We ran r2SCANh, of the electrons alone, at long wavelengths on AlY3O6 (No. 36) and found that its optical birefringence is 0.020 and its real part of the refractive index is 1.884.
We ran r2SCAN, of the electrons alone, at long wavelengths on MgCu2GeTe4 (No. 121) and found that its optical birefringence is 0.329 and its real part of the refractive index is 3.554.
When Al2Sn2O7 (C2/c) is calculated with HSE06, of the electrons alone, at long wavelengths, the optical birefringence is 0.036 and the real part of the refractive index is 1.754.
When TiNb3O6 (R-3) is calculated with HSE06, of the electrons alone, at long wavelengths, the optical birefringence is 0.086 and the real part of the refractive index is 2.708.
When Ta2O5 (No. 59) is calculated with r2SCANh, of the electrons alone, at long wavelengths, the optical birefringence is 0.252 and the real part of the refractive index is 2.105. Measurements on Ta2O5 (phase not stated) find a refractive index of 2.28 (at 400 nm).
When Mo2Ba3O9 (No. 15) is calculated with HSE06, of the electrons alone, at long wavelengths, the optical birefringence is 0.104 and the real part of the refractive index is 2.024.
When Mo2CrLiO8 (No. 2) is calculated with HSE06, on the structure from r2SCAN+U, of the electrons alone, at long wavelengths, the optical birefringence is 0.062 and the real part of the refractive index is 1.941.
When Ni2In-type CaF2 (No. 194) is calculated with r2SCAN, of the electrons alone, at long wavelengths, the optical birefringence is 0.058 and the real part of the refractive index is 1.559. Measurements on CaF2 (Fm-3m) find a size of the birefringence of 0.0025 (evaporated film, from columnar microstructure, optic axis normal to film) and a refractive index of 1.4 (at 4000 nm).